Simulation summary

| Formula | Symmetry | Case | Method | Result | experimental value |
|---|---|---|---|---|---|
| CSi₃ | #8 | - | r2SCAN | density 2.750 g/cm³; mean distance to the nearest neighbour 2.017 Å; lattice constant a 11.35 Å; lattice constant b 3.409 Å; lattice constant c 6.101 Å; β of the conventional cell 99.89 ° | - |
| CdCs₂O₂ | #139 | - | r2SCAN | density 4.770 g/cm³; mean distance to the nearest neighbour 2.366 Å; lattice constant a 4.391 Å; lattice constant c 14.82 Å; mean distance from the Cs site to its 5 nearest neighbours 3.109 Å | - |
| L12 AlNi₃ | - | (001)-plane biaxial strain: -0.8% | r2SCAN | density 7.742 g/cm³; mean distance to the nearest neighbour 2.473 Å; shortest distance from Ni to its first shell of neighbours 2.473 Å; longest distance from Ni to its first shell of neighbours 2.495 Å; strain normal to the (001) plane 0.952 % | unstrained AlNi3 (Pm-3m): density = 7.5 g/cm³ |
| Zn₃PdN | #221 | - | r2SCAN | density 7.941 g/cm³; mean distance to the nearest neighbour 2.190 Å; lattice constant a 4.045 Å; mean distance from the Zn site to its 2 nearest neighbours 2.023 Å | - |